| Crystal | Symmetry | Case | Method | Result |
|---|---|---|---|---|
| Nb4TaP5 | P-6m2 | +1% biaxial strain parallel to (0001) | PET-MAD-S 1.6 (machine-learned potential) | V/N 16 Å³/atom |
| B2 ruthenium aluminide | Pm-3m | -1.2% biaxial strain parallel to (001) | MACE-MPA-0 (machine-learned potential) | E_strain 5.030 meV atom⁻¹; mean biaxial stress (tension positive) -4.963 GPa |